Simulation summary

At the r2SCAN level, an antimony substitutional on silicon in Al₂CaO₆Si (space group Cc) (1 of 4 replaced) shows a net spin moment of the cell of 1 μB and a largest spin moment on one atom of 0.227 μB.